Computed values

| Compound | Space group | Theory | Remark | Hole eff. mass (directional harmonic avg.) [m0] |
|---|---|---|---|---|
| rhombohedral GaRhF$_{6}$ | R$\bar{3}$ | rev-vdW-DF2 | doubtful | 6.292 |